Simulation summary

At the r2SCAN+U level, V2O3F3 [P1] shows an energy above hull (E_hull) of 16 meV atom⁻¹ and a theoretical density of 3.43 g/cm³. At the DFT (r2SCAN) level, La2RhPt [P21/m] shows a compression modulus of 84 GPa. According to DFT (r2SCAN), AgGeO(AsO4) [C2/c] has an energy above hull (E_hull) of 40 meV atom⁻¹, a crystal binding energy relative to isolated atoms of 4.24 eV/atom and a theoretical density of 6.04 g/cm³. At the r2SCAN+U level, low-temperature clinopyroxene LiVSi2O6 shows an average atomic basin volume of lithium from Bader analysis of 3.3 Å3, an average atomic basin volume of vanadium from Bader analysis of 7.9 Å3, an average atomic basin volume of silicon from Bader analysis of 2.7 Å3 and an average atomic basin volume of oxygen from Bader analysis of 14.4 Å3. According to r2SCAN+rVV10, Sr3Ce2HfAs6 [C2/m] has a minimum hafnium–arsenic bond distance d_min of 2.78 angstrom, a minimum cerium–arsenic bond distance d_min of 2.91 angstrom and a minimum strontium–arsenic bond distance d_min of 3.11 angstrom. At the DFT (r2SCAN) level, CaMnP2 [Pnma] shows an average atomic basin volume of calcium from Bader analysis of 13.6 Å3, an average atomic basin volume of manganese from Bader analysis of 12.2 Å3 and an average atomic basin volume of phosphorus from Bader analysis of 25.3 Å3. According to r2SCAN+U, KAmW4O12 [P4/mmm] has a formation energy per atom of -2.32 eV/atom. According to DFT (r2SCAN), kovdorskite (Mg2(PO4)(OH)·3H2O) has a density of states effective mass for electrons of 0.49 mₑ, a Nc at 300 K of 8.6e+18 cm^-3, a gap to the next-higher conduction band of 0.92 eV, a hole mass of 12 mₑ, a hole density-of-states effective mass of 9.6 mₑ and a VB effective density of states at 300 K of 7.5e+20 cm^-3. At the r2SCAN+rVV10 level, C28H38Br2Cu2N2P2PtS2 [P-1] shows an electron effective mass m* of 2.50 mₑ. At the hybrid DFT (HSE06) level, maricite sodium iron phosphate shows a largest unsigned sphere-projected magnetic moment among iron sites of 3.40 μ_B. At the hybrid DFT (HSE06) level, GdScO2 [R-3m] shows a calculated electronic band gap of 0.59 eV. At the r2SCAN+rVV10 level, C18H24N6NiS4 [C2] shows an average atomic basin volume of nitrogen from Bader analysis of 12.4 Å3, an average atomic basin volume of hydrogen from Bader analysis of 6.3 Å3, an average atomic basin volume of nickel from Bader analysis of 14.2 Å3, an average atomic basin volume of carbon from Bader analysis of 9.8 Å3 and an average atomic basin volume of sulfur from Bader analysis of 25.9 Å3. At the r2SCAN+U level, Mn8PoO16 [P-1] shows a minimum manganese–oxygen bond distance d_min of 1.88 angstrom and a minimum polonium–oxygen bond distance d_min of 2.35 angstrom. At the r2SCAN+rVV10 level, Sr2CaAgN [P4/mmm] shows an abs. cross section per particle volume (small sphere in water, 400–700 nm) of 18 μm²/μm³ and an abs. cross section per particle volume (small sphere in water, 700–1350 nm) of 24 μm²/μm³. According to DFT (r2SCAN), cobalt phosphosulfide [Pmn21] has a minimum phosphorus–sulfur bond distance d_min of 2.18 angstrom and a minimum cobalt–phosphorus bond distance d_min of 2.22 angstrom. According to r2SCAN+rVV10 shifted to the HSE06 gap, ordered Hg0.25Zn0.75Te [Pmn21] has a zero-frequency electronic refractive index of 2.85, a high-frequency dielectric constant of 8.10, a refractive index n (λ = 589 nm) of 3.22, a birefringence in the long-wavelength limit of 0.035, a birefringence Δn at 589 nm of 0.097 and a direct absorption edge (α = 1 μm⁻¹) of 1.73 eV.